{"formula": "La2Zn2AsSbO2", "sg": "P4mm", "case": "under biaxial strain of +0.8% in the (001) plane", "xc": "AM05", "remark": "doubtful: the gap is so narrow that the bands may be crossed or inverted", "calculated bandgap [eV]": 0.06}
{"formula": "SrIrGe2", "sg": "R-3m", "xc": "DFT (PBEsol)", "room-temperature resistivity [micro-ohm cm]": 71.0}
{"formula": "Sr2MnO2Cl2", "sg": "I4/mmm", "case": "[001] axis strained by +1.6%, remaining dimensions unchanged", "xc": "DFT (PBEsol)", "D(E) averaged from about 0.2 eV below to about 0.2 eV above E_F [states/eV per atom]": 0.322, "degree of spin polarisation around E_F [%]": -71.89, "maximum site-projected spin moment [Bohr magnetons]": 3.481, "strain energy per atom [meV per atom]": 0.938, "uniaxial normal stress (compression negative) [GPa]": 1.020}
{"formula": "CaTiPt2Al", "sg": "I-4m2", "xc": "r2SCAN-L", "V/N [Å^3/atom]": 19.4}
{"formula": "Nb5W", "sg": "Cmmm", "xc": "DFT (PBEsol)", "V/N [Å^3/atom]": 17.1}
{"formula": "GaAl4N2P3", "sg": "I-4m2", "case": "under biaxial strain of -3.6% in the (001) plane", "xc": "r2SCAN meta-GGA", "strain energy per atom [meV per atom]": 24.12, "mean in-plane stress (negative in compression) [GPa]": -6.996}
{"formula": "CaNi4GeP2", "sg": "P4/mmm", "xc": "HSE06 hybrid DFT", "incompressibility [GPa]": 144}
{"formula": "Au2Ag", "sg": "Immm", "xc": "PET-OMAD-S (machine-learned potential)", "incompressibility [GPa]": 140}
{"formula": "Mg3Zn3S4Te2", "sg": "P3m1", "xc": "DFT (PBEsol)", "V/N [Å^3/atom]": 23.8}
{"formula": "Zr5Sn3O16", "sg": "P1", "xc": "HSE06 hybrid DFT", "calculated bandgap [eV]": 4.38}
{"formula": "L1₂-ordered Pt3Ag", "case": "under biaxial strain of +2.4% in the (001) plane", "xc": "HSE06 hybrid DFT", "remark": "without LO-TO splitting", "highest Γ-point phonon frequency [cm^-1]": 201}
{"formula": "Hf2Zr8CuAu", "sg": "I4/mmm", "xc": "r2SCAN meta-GGA", "D(E) averaged from about 0.4 eV below to about 0.4 eV above E_F [states/eV per atom]": 1.065, "largest normal-mode wavenumber at the simulation cell's Brillouin-zone center [cm^-1]": 202.7, "ΔE_mix vs. P4/mmm HfZr4Cu and P4/mmm HfZr4Au [meV per atom]": 5.112}